Simulation summary

We ran RPBE//r2SCAN+rVV10 on partially F-substituted Si(110):H (one H per top Si atom, 2.4 H nm⁻² exchanged for F) (surface area of 1.25 nm² per cell) (remark: r2SCAN+rVV10 missed its lab check on level shifts) and found that its shift of the vacuum level from the unmodified surface (against the potential deep in the slab) is 0.40 eV.
We ran RPBE//r2SCAN+rVV10 on initially bare monoclinic HfO2(-111), after adsorbing 10.7 HF per nm² (1.31 nm² cell) (remark: a rebuilt layer, which a real surface needn't reach) and found that its shift of the vacuum level from the unmodified surface (against the potential deep in the slab) is 0.55 eV.